crystal  symmetry  observed  functional  formation energy [eV atom⁻¹]
Hg3Te2O4F4  P-1  -  DFT-HSE06  -1.22
ScMo3B4  Pmm2  -  DFT-r2SCAN  -0.60
Li2RuZn intermetallic  Pmmm  -  DFT-r2SCAN  0.01
Tl3SbO4  P63  -  DFT-r2SCAN  -1.05
LiSn intermetallic  I41/amd  LiSn (ζ): formation enthalpy -70.2 kJ/mol  DFT-r2SCAN  -0.28
rubidium sodium zinc oxide RbNaZn3O4  Cm  -  DFT-r2SCAN  -1.57
calcium ruthenium rhodium phosphide CaRuRhP2  P4/nmm  -  DFT-PBE  -0.94
Zr6PdAl intermetallic  Pm-3  -  r²SCAN+rVV10  -0.29
thallium copper sulfide TlCu2S2  Pnma  -  DFT-r2SCAN  -0.30
palladium gallium iodide Pd5GaI2  I4/mmm  -  r²SCAN+rVV10  -0.34
sodium actinium sulfide NaAcS2  R-3m  -  DFT-r2SCAN  -2.10
titanium azide trichloride (Ti(N3)Cl3)  P-1  -  r²SCAN+D4  -0.91
LuTeCl  Cmcm  -  HSE06+D3  -1.94
Zr4P3Te2  P-3m1  -  r²SCAN+rVV10  -1.40
Dy3Sc2S6  C2/m  -  DFT-r2SCAN  -2.31
LaTaO4  Cmc21  -  DFT-r2SCAN  -3.52
lanthanum iridium germanide LaIrGe2  Cmcm  -  DFT-r2SCAN  -0.90
thallium niobium sulfide TlNbS2  P-6m2  -  r²SCAN+rVV10  -1.07
potassamide (KNH2)  P21/m  formation enthalpy -28.25 kcal/mol (298 K)  r²SCAN+D3  -0.46
titanyl fluoride (TiOF2)  Cc  -  r²SCAN+rVV10  -3.60
Na2BaH3Br  I4mm  -  DFT-r2SCAN  -0.80
YRuGa3 intermetallic  Pm-3m  -  DFT-r2SCAN  -0.63
rubidium tungsten oxide Rb4WO5  C2  -  DFT-r2SCAN  -2.06
AlGeSe  R-3m  -  HSE06+D3  -0.54